Calculations on AlGa3AsSb3 (Pmm2) (biaxial ε_∥ = +1.2%, (100) plane) with GGA-PBEsol yield an E(ε) − E(0) of 2.790 meV atom⁻¹ and a mean in-plane stress σ_∥ (positive = tensile) of 1.254 GPa. Calculations on Hf2SnSSe5 (Cm) (+2% uniaxial strain along [010]) with r²SCAN+D3(BJ) yield an E(ε) − E(0) of 3.235 meV atom⁻¹ and a uniaxial stress σ (positive in tension) of 2.009 GPa.